Crystal	Space group	Case	Functional	Magnetization M [μB per atom]
cobalt bromide	-	ultrathin sheet, isotropic in-plane strain of +3%	HSE06	1.00
trigonal CoAl₂ intermetallic	P3̄m1	-	PBEsol	0.13